Simulation summary

Calculations on HCl-covered hexagonal La2O3(0001) (11.6 HCl per nm², starting from the bare surface) (1.20 nm^2 surface supercell) with r²SCAN+rVV10 (remark: a rebuilt layer, which a real surface needn't reach; from a provisional projection) yield an average ICOHP of uncleaved oxygen–lanthanum back bonds before the surface is modified (raised surface O with 1 added H attached) of -3.24 eV and an ICOHP_avg of retained O–La back bonds following the modification step (lifted surface O coordinated by 1 introduced H) of -2.89 eV.